First-principles data

β-Si3N4(0001) substrate with reactive-site densities of 6.0 NH2/nm² and 6.0 NH/nm², reaction N-H* + Ir(acac)3 → N-Ir(acac)2* + Hacac (first ligand exchange), 1.50 nm² cell by r2SCAN+rVV10 -> product-state bond length of the newly formed Ir–N bond 1.88 angstrom